Relaxed structures from a DFT study of CHCCCHC adsorbed on Ir(100)

They can include metastable forms and reference structures, such as a clean host or a free molecule. Learned potentials proposed many of the starting structures, and made any amorphous part.

A slab (C5H2Ir80), relaxed in rev-vdW-DF2 with the first 48 atoms held:
87
Lattice="10.9144 0 0 0 10.9144 0 0 0 25" pbc="T T F"
Ir 0 0 6
Ir 2.729 0 6
Ir 5.457 0 6
Ir 8.186 0 6
Ir 0 2.729 6
Ir 2.729 2.729 6
Ir 5.457 2.729 6
Ir 8.186 2.729 6
Ir 0 5.457 6
Ir 2.729 5.457 6
Ir 5.457 5.457 6
Ir 8.186 5.457 6
Ir 0 8.186 6
Ir 2.729 8.186 6
Ir 5.457 8.186 6
Ir 8.186 8.186 6
Ir 1.364 1.364 7.929
Ir 4.093 1.364 7.929
Ir 6.822 1.364 7.929
Ir 9.55 1.364 7.929
Ir 1.364 4.093 7.929
Ir 4.093 4.093 7.929
Ir 6.822 4.093 7.929
Ir 9.55 4.093 7.929
Ir 1.364 6.822 7.929
Ir 4.093 6.822 7.929
Ir 6.822 6.822 7.929
Ir 9.55 6.822 7.929
Ir 1.364 9.55 7.929
Ir 4.093 9.55 7.929
Ir 6.822 9.55 7.929
Ir 9.55 9.55 7.929
Ir 0 0 9.859
Ir 2.729 0 9.859
Ir 5.457 0 9.859
Ir 8.186 0 9.859
Ir 0 2.729 9.859
Ir 2.729 2.729 9.859
Ir 5.457 2.729 9.859
Ir 8.186 2.729 9.859
Ir 0 5.457 9.859
Ir 2.729 5.457 9.859
Ir 5.457 5.457 9.859
Ir 8.186 5.457 9.859
Ir 0 8.186 9.859
Ir 2.729 8.186 9.859
Ir 5.457 8.186 9.859
Ir 8.186 8.186 9.859
Ir 4.094 1.341 11.823
Ir 1.373 1.385 11.82
Ir 6.814 1.362 11.817
Ir 9.551 1.37 11.815
Ir 1.379 4.106 11.835
Ir 4.097 4.073 11.822
Ir 6.837 4.073 11.794
Ir 9.564 4.085 11.816
Ir 1.36 6.832 11.81
Ir 4.095 6.816 11.809
Ir 6.82 6.832 11.819
Ir 9.547 6.827 11.815
Ir 4.091 9.544 11.807
Ir 6.819 9.54 11.807
Ir 9.54 9.548 11.81
Ir 1.341 9.567 11.782
Ir 10.904 0.002 13.632
Ir 0.006 2.728 13.644
Ir 8.185 2.718 13.637
Ir 8.211 5.448 13.622
Ir 10.896 5.467 13.634
Ir 8.171 8.19 13.641
Ir 10.904 8.206 13.633
Ir 2.705 10.887 13.619
Ir 5.473 10.86 13.632
Ir 8.184 10.907 13.634
Ir 5.601 5.405 13.657
Ir 2.643 5.489 13.739
Ir 2.681 8.242 13.724
Ir 5.486 2.642 13.794
Ir 2.708 2.666 13.809
Ir 5.423 8.117 13.789
C 3.978 7.439 14.944
C 4.269 5.054 15.127
C 4.116 3.654 15.154
C 4.101 2.316 15.371
C 3.585 6.209 15.629
H 4.112 1.633 16.216
H 2.917 6.225 16.495

A slab (C5H2Ir80), relaxed in rev-vdW-DF2 with the first 48 atoms held:
87
Lattice="10.9144 0 0 0 10.9144 0 0 0 25" pbc="T T F"
Ir 0 0 6
Ir 2.729 0 6
Ir 5.457 0 6
Ir 8.186 0 6
Ir 0 2.729 6
Ir 2.729 2.729 6
Ir 5.457 2.729 6
Ir 8.186 2.729 6
Ir 0 5.457 6
Ir 2.729 5.457 6
Ir 5.457 5.457 6
Ir 8.186 5.457 6
Ir 0 8.186 6
Ir 2.729 8.186 6
Ir 5.457 8.186 6
Ir 8.186 8.186 6
Ir 1.364 1.364 7.929
Ir 4.093 1.364 7.929
Ir 6.822 1.364 7.929
Ir 9.55 1.364 7.929
Ir 1.364 4.093 7.929
Ir 4.093 4.093 7.929
Ir 6.822 4.093 7.929
Ir 9.55 4.093 7.929
Ir 1.364 6.822 7.929
Ir 4.093 6.822 7.929
Ir 6.822 6.822 7.929
Ir 9.55 6.822 7.929
Ir 1.364 9.55 7.929
Ir 4.093 9.55 7.929
Ir 6.822 9.55 7.929
Ir 9.55 9.55 7.929
Ir 0 0 9.859
Ir 2.729 0 9.859
Ir 5.457 0 9.859
Ir 8.186 0 9.859
Ir 0 2.729 9.859
Ir 2.729 2.729 9.859
Ir 5.457 2.729 9.859
Ir 8.186 2.729 9.859
Ir 0 5.457 9.859
Ir 2.729 5.457 9.859
Ir 5.457 5.457 9.859
Ir 8.186 5.457 9.859
Ir 0 8.186 9.859
Ir 2.729 8.186 9.859
Ir 5.457 8.186 9.859
Ir 8.186 8.186 9.859
Ir 1.39 1.368 11.842
Ir 4.098 1.382 11.822
Ir 6.818 1.359 11.829
Ir 9.56 1.362 11.817
Ir 1.349 4.101 11.788
Ir 4.086 4.103 11.819
Ir 6.814 4.072 11.827
Ir 9.544 4.091 11.81
Ir 1.357 6.824 11.801
Ir 4.091 6.814 11.804
Ir 6.829 6.813 11.801
Ir 9.547 6.825 11.81
Ir 1.369 9.552 11.818
Ir 4.092 9.551 11.812
Ir 6.822 9.554 11.818
Ir 9.557 9.55 11.815
Ir 8.207 2.723 13.64
Ir 10.912 2.742 13.633
Ir 2.71 5.476 13.621
Ir 5.462 5.474 13.63
Ir 8.19 5.458 13.635
Ir 10.911 5.462 13.631
Ir 0.003 8.178 13.632
Ir 8.189 8.176 13.632
Ir 0.004 10.911 13.638
Ir 8.208 10.909 13.638
Ir 5.485 8.128 13.694
Ir 2.71 8.155 13.699
Ir 5.526 10.878 13.748
Ir 2.69 0.033 13.77
Ir 2.636 2.788 13.751
Ir 5.553 2.778 13.777
C 4.048 2.665 15.036
C 4.103 8.51 15.225
C 4.17 9.91 15.151
C 4.031 0.336 15.315
C 4.582 1.574 15.769
H 4.074 7.964 16.173
H 5.257 1.647 16.625

A slab (C5H2Ir80), relaxed in rev-vdW-DF2 with the first 48 atoms held:
87
Lattice="10.9144 0 0 0 10.9144 0 0 0 25" pbc="T T F"
Ir 0 0 6
Ir 2.729 0 6
Ir 5.457 0 6
Ir 8.186 0 6
Ir 0 2.729 6
Ir 2.729 2.729 6
Ir 5.457 2.729 6
Ir 8.186 2.729 6
Ir 0 5.457 6
Ir 2.729 5.457 6
Ir 5.457 5.457 6
Ir 8.186 5.457 6
Ir 0 8.186 6
Ir 2.729 8.186 6
Ir 5.457 8.186 6
Ir 8.186 8.186 6
Ir 1.364 1.364 7.929
Ir 4.093 1.364 7.929
Ir 6.822 1.364 7.929
Ir 9.55 1.364 7.929
Ir 1.364 4.093 7.929
Ir 4.093 4.093 7.929
Ir 6.822 4.093 7.929
Ir 9.55 4.093 7.929
Ir 1.364 6.822 7.929
Ir 4.093 6.822 7.929
Ir 6.822 6.822 7.929
Ir 9.55 6.822 7.929
Ir 1.364 9.55 7.929
Ir 4.093 9.55 7.929
Ir 6.822 9.55 7.929
Ir 9.55 9.55 7.929
Ir 0 0 9.859
Ir 2.729 0 9.859
Ir 5.457 0 9.859
Ir 8.186 0 9.859
Ir 0 2.729 9.859
Ir 2.729 2.729 9.859
Ir 5.457 2.729 9.859
Ir 8.186 2.729 9.859
Ir 0 5.457 9.859
Ir 2.729 5.457 9.859
Ir 5.457 5.457 9.859
Ir 8.186 5.457 9.859
Ir 0 8.186 9.859
Ir 2.729 8.186 9.859
Ir 5.457 8.186 9.859
Ir 8.186 8.186 9.859
Ir 1.374 1.371 11.819
Ir 4.085 1.366 11.804
Ir 6.822 1.365 11.812
Ir 9.568 1.359 11.822
Ir 1.372 4.108 11.787
Ir 4.095 4.1 11.801
Ir 6.824 4.089 11.818
Ir 9.553 4.067 11.842
Ir 1.363 6.827 11.81
Ir 4.096 6.824 11.81
Ir 6.822 6.815 11.815
Ir 9.548 6.812 11.817
Ir 4.084 9.542 11.801
Ir 6.826 9.55 11.819
Ir 1.343 9.557 11.827
Ir 9.544 9.554 11.83
Ir 2.747 2.747 13.622
Ir 0.014 5.459 13.633
Ir 2.733 5.46 13.631
Ir 5.45 5.454 13.632
Ir 8.182 5.454 13.638
Ir 2.73 8.181 13.635
Ir 5.448 8.182 13.632
Ir 8.18 8.164 13.639
Ir 10.909 8.164 13.64
Ir 2.745 10.91 13.629
Ir 5.426 2.748 13.699
Ir 8.149 10.846 13.749
Ir 5.398 10.886 13.693
Ir 0.058 2.821 13.751
Ir 8.218 2.769 13.77
Ir 0.049 10.818 13.778
C 10.847 1.41 15.036
C 7.178 1.284 15.151
C 5.779 1.353 15.224
C 8.518 1.43 15.315
C 9.755 0.878 15.77
H 5.231 1.381 16.172
H 9.829 0.203 16.625

A slab (C5H2Ir80), relaxed in rev-vdW-DF2 with the first 48 atoms held:
87
Lattice="10.9144 0 0 0 10.9144 0 0 0 25" pbc="T T F"
Ir 0 0 6
Ir 2.729 0 6
Ir 5.457 0 6
Ir 8.186 0 6
Ir 0 2.729 6
Ir 2.729 2.729 6
Ir 5.457 2.729 6
Ir 8.186 2.729 6
Ir 0 5.457 6
Ir 2.729 5.457 6
Ir 5.457 5.457 6
Ir 8.186 5.457 6
Ir 0 8.186 6
Ir 2.729 8.186 6
Ir 5.457 8.186 6
Ir 8.186 8.186 6
Ir 1.364 1.364 7.929
Ir 4.093 1.364 7.929
Ir 6.822 1.364 7.929
Ir 9.55 1.364 7.929
Ir 1.364 4.093 7.929
Ir 4.093 4.093 7.929
Ir 6.822 4.093 7.929
Ir 9.55 4.093 7.929
Ir 1.364 6.822 7.929
Ir 4.093 6.822 7.929
Ir 6.822 6.822 7.929
Ir 9.55 6.822 7.929
Ir 1.364 9.55 7.929
Ir 4.093 9.55 7.929
Ir 6.822 9.55 7.929
Ir 9.55 9.55 7.929
Ir 0 0 9.859
Ir 2.729 0 9.859
Ir 5.457 0 9.859
Ir 8.186 0 9.859
Ir 0 2.729 9.859
Ir 2.729 2.729 9.859
Ir 5.457 2.729 9.859
Ir 8.186 2.729 9.859
Ir 0 5.457 9.859
Ir 2.729 5.457 9.859
Ir 5.457 5.457 9.859
Ir 8.186 5.457 9.859
Ir 0 8.186 9.859
Ir 2.729 8.186 9.859
Ir 5.457 8.186 9.859
Ir 8.186 8.186 9.859
Ir 1.366 1.36 11.816
Ir 4.109 1.35 11.803
Ir 6.833 1.36 11.806
Ir 9.575 1.383 11.839
Ir 1.354 4.095 11.841
Ir 4.089 4.082 11.814
Ir 6.821 4.094 11.816
Ir 9.545 4.099 11.83
Ir 1.351 6.818 11.812
Ir 4.088 6.813 11.812
Ir 6.832 6.833 11.797
Ir 9.545 6.831 11.795
Ir 1.363 9.544 11.812
Ir 4.099 9.541 11.812
Ir 6.822 9.553 11.812
Ir 9.552 9.559 11.81
Ir 5.467 0.004 13.633
Ir 8.184 0.003 13.636
Ir 8.163 2.726 13.641
Ir 8.168 5.478 13.628
Ir 2.735 8.179 13.631
Ir 5.467 8.178 13.631
Ir 8.184 8.192 13.631
Ir 10.908 8.188 13.632
Ir 0.004 10.889 13.641
Ir 2.738 10.879 13.622
Ir 2.723 2.61 13.738
Ir 5.468 2.739 13.71
Ir 2.771 5.52 13.739
Ir 5.477 5.458 13.701
Ir 10.874 2.626 13.825
Ir 10.884 5.564 13.763
C 0.148 4.222 15.055
C 4.874 4.13 15.194
C 3.425 4.184 15.15
C 2.335 3.38 15.49
C 0.922 3.316 15.809
H 5.399 4.091 16.158
H 0.563 2.799 16.703

A slab (C5H2Ir80), relaxed in rev-vdW-DF2 with the first 48 atoms held:
87
Lattice="10.9144 0 0 0 10.9144 0 0 0 25" pbc="T T F"
Ir 0 0 6
Ir 2.729 0 6
Ir 5.457 0 6
Ir 8.186 0 6
Ir 0 2.729 6
Ir 2.729 2.729 6
Ir 5.457 2.729 6
Ir 8.186 2.729 6
Ir 0 5.457 6
Ir 2.729 5.457 6
Ir 5.457 5.457 6
Ir 8.186 5.457 6
Ir 0 8.186 6
Ir 2.729 8.186 6
Ir 5.457 8.186 6
Ir 8.186 8.186 6
Ir 1.364 1.364 7.929
Ir 4.093 1.364 7.929
Ir 6.822 1.364 7.929
Ir 9.55 1.364 7.929
Ir 1.364 4.093 7.929
Ir 4.093 4.093 7.929
Ir 6.822 4.093 7.929
Ir 9.55 4.093 7.929
Ir 1.364 6.822 7.929
Ir 4.093 6.822 7.929
Ir 6.822 6.822 7.929
Ir 9.55 6.822 7.929
Ir 1.364 9.55 7.929
Ir 4.093 9.55 7.929
Ir 6.822 9.55 7.929
Ir 9.55 9.55 7.929
Ir 0 0 9.859
Ir 2.729 0 9.859
Ir 5.457 0 9.859
Ir 8.186 0 9.859
Ir 0 2.729 9.859
Ir 2.729 2.729 9.859
Ir 5.457 2.729 9.859
Ir 8.186 2.729 9.859
Ir 0 5.457 9.859
Ir 2.729 5.457 9.859
Ir 5.457 5.457 9.859
Ir 8.186 5.457 9.859
Ir 0 8.186 9.859
Ir 2.729 8.186 9.859
Ir 5.457 8.186 9.859
Ir 8.186 8.186 9.859
Ir 1.378 1.357 11.835
Ir 4.095 1.364 11.821
Ir 6.822 1.372 11.812
Ir 9.547 1.369 11.811
Ir 1.364 4.093 11.835
Ir 4.093 4.086 11.824
Ir 6.818 4.101 11.824
Ir 9.546 4.092 11.811
Ir 1.352 6.814 11.797
Ir 4.118 6.792 11.798
Ir 6.825 6.824 11.83
Ir 9.546 6.822 11.824
Ir 4.094 9.549 11.756
Ir 1.341 9.56 11.807
Ir 6.825 9.559 11.814
Ir 9.54 9.557 11.817
Ir 8.18 0.015 13.635
Ir 10.898 0.013 13.633
Ir 5.459 2.732 13.642
Ir 8.188 2.734 13.638
Ir 10.904 2.725 13.641
Ir 5.454 5.453 13.649
Ir 8.192 5.452 13.644
Ir 2.809 8.16 13.608
Ir 8.184 8.193 13.641
Ir 5.466 0.005 13.723
Ir 2.73 2.729 13.653
Ir 0.011 5.468 13.726
Ir 2.7 5.468 13.717
Ir 5.451 8.214 13.694
Ir 10.847 8.195 13.723
Ir 2.709 0.01 13.775
C 4.196 9.663 14.718
C 1.332 6.184 15.195
C 1.331 7.664 15.154
C 2.249 8.642 15.49
C 3.132 9.711 15.754
H 1.354 5.684 16.174
H 3.155 10.315 16.666
